First-principles data

Compound, Symmetry, Case, Functional, Remark, Highest-frequency Γ mode without LO–TO splitting [cm^-1]
cubic Ag2CaIn, Fm-3m, 4.5 GPa, LDA, without LO-TO splitting, 232